Computed values

crystal	symmetry	functional	m$_{e}$* (∥ ab) [mₑ]	electron effective mass m$_{e}$* along the c direction [mₑ]
K$_{2}$PbSnCl$_{6}$	R3	r²SCAN+rVV10	1.4	1.4